Computed values

Formula & Space group & System & Functional & Remark & Substitution energy E$_{sub}$ [eV] \\
\hline
Na$_3$Ca$_3$AlP$_4$ & P6$_3$mc, no. 186 & point defect Si$_{\mathrm{P}}$ (4-fold site), 1/16 substitution & HSE06 hybrid DFT & doubtful: it includes the strain energy of another functional's geometry & 2.85 \\
Zr3InN2 & P63/mmc & B substituting for N, 1 in 12 & GAM & doubtful: it includes the strain energy of another functional's geometry & 1.27 \\